First-principles data

Q: What does GW (G₀W₀@r²SCAN) give for Ba2 O3 Pt1 (No. 71)?
A: The calculated lowest direct bandgap is 2.12 eV, the Z factor at the valence band edge is 0.75, the spectral weight of the quasiparticle peak at the CBM is 0.77, the calculated band-gap energy (incl. SOC) is 1.90 eV and the calculated minimum vertical band gap in the presence of SOC is 1.99 eV.

Q: What does DFT-r2SCAN give for Ta6 W1 (No. 12)?
A: The density of states at the Fermi level is 1.04 per eV per atom.

Task: estimate the r²SCAN shifted to the HSE06 gap result for Se2 Y1 (No. 14).
Answer: long-wavelength refractive index 3.55, high-frequency relative permittivity 12.6, real part of the complex refractive index at 589 nm 3.98, Δn(λ → ∞) 1.209, Δn(589 nm) 1.335 and direct optical absorption onset E_onset at 1 μm⁻¹ 1.69 eV

Task: estimate the DFT-r2SCAN result for Sr2ScHfO6 (C2/m).
Answer: μ_0M 0.085 T and spin polarization of the density of states at the Fermi level -100 %

Task: estimate the r²SCAN+U result for Ag1 Br6 Li1 Np1 (No. 163).
Answer: absolute difference between majority- and minority-spin VBM energies 0.02 eV and opposite-spin conduction band edge above the CBM 0.87 eV

Task: estimate the DFT-HSE06 result for K2 Pu1 Te4 Ti1 (No. 10).
Answer: calculated energy gap 0.92 eV

Task: estimate the DFT-r2SCAN result for Eu1 Np1 P2 (No. 166).
Answer: optical absorption per unit volume of a small spherical particle in water between 400 and 700 nm 13 μm²/μm³ and optical absorption per unit volume of a small spherical particle in water between 700 and 1350 nm 5.4 μm²/μm³

Task: estimate the DFT-r2SCAN result for S1 Se2 Zr2 (No. 12).
Answer: V/N 22.2 A^3/atom

Q: What does DFT-r2SCAN give for Gd2 O3 (No. 206)?
A: The average Bader volume of Gd is 15.3 Å³ and the average Bader volume of O is 16.0 Å³.

Q: What does DFT-r2SCAN give for 121Sb Mössbauer spectroscopy of As1 Ni5 Sb1 (No. 123)?
A: The antimony isomer shift referenced to InSb is 3.57 mm/s, the eQV_zz(Sb) is 0.99 mm/s, the main component V_zz of the EFG tensor at Sb is -2.27 ×10²¹ V/m² and the asymmetry parameter of the electric field gradient at Sb is 0.00.

Q: What does r²SCAN+U give for In2 O5 V1 (No. 63)?
A: The site-averaged V spin moment (incl. induced contributions) is 1 Bohr magnetons.

Q: What does DFT-r2SCAN give for Ni5Ga3 (Cmmm)?
A: The shortest Ni–Ga bond length is 2.38 Å and the smallest nickel–nickel separation d_min is 2.50 Å.

Task: estimate the DFT-HSE06 result for Ba1 Mn1 O6 Tc1 (No. 149).
Answer: largest sphere-integrated Mn moment magnitude 2.63 Bohr magnetons and largest sphere-integrated Tc moment magnitude 0.62 Bohr magnetons

Task: estimate the DFT-r2SCAN result for Ag3 K1 Na2 P2 (No. 166).
Answer: energy above hull (E_hull) 0.0 meV atom⁻¹, cohesive energy of the solid 2.67 eV per atom and crystal density 4.22 g/cm3

Q: What does r²SCAN+U give for Bi2 Cu1 O6 Pt1 (No. 14)?
A: The magnitude of C_Q(Cu) is 71.1 MHz and the highest zero-field quadrupole resonance frequency of the Cu nuclei is 35.7 MHz.

Q: What does r²SCAN+rVV10 give for Ga1 Ge1 Sb1 (No. 164)?
A: The plasma energy is 1.06 eV, the root mean square (RMS) electron velocity on the Fermi surface is 4.35 ×10⁵ m/s, the ρ_0 × λ is 210 ×10⁻¹⁶ Ω m², the lowest plasma frequency ω_p is 0.78 eV, the Drude plasma energy (maximum over directions) is 1.18 eV and the electrical resistivity times electron mean free path (ρ·λ) for transport along the best axis is 182 ×10⁻¹⁶ Ω m².